PdIr (R-3m), (10-11)-oriented surface, slab thickness = 7.1 Å by PET-OMAD-S (machine-learned potential) → surface energy per unit area 2.1 J m-2